First-principles data

palladium(II) sulfide (PdS) (P6<sub>3</sub>/mmc), -1% biaxial strain in the (0001) plane
functional: GGA-PBEsol
cell parameter a: 3.551 Å
c: 5.713 Å
ρ<sub>calc</sub>: 7.372 g/cm^3
mean nearest-neighbor separation: 2.499 Å
shortest center-to-vertex distance in the Pd coordination polyhedron: 2.499 Å
longest center-to-vertex distance in the Pd coordination polyhedron: 2.857 Å
measured: unstrained PdS (B34, P42/m): density 6.6 g/cm³

ordered ZrIn<sub>0.5</sub>Al<sub>0.25</sub>Ga<sub>0.25</sub> (Cmmm)
functional: r²SCAN
cell parameter a: 6.170 Å
cell length b: 8.604 Å
c: 12.36 Å
ρ<sub>calc</sub>: 6.998 g/cm^3
mean nearest-neighbor separation: 3.055 Å
shortest center-to-vertex distance in the Zr coordination polyhedron: 3.044 Å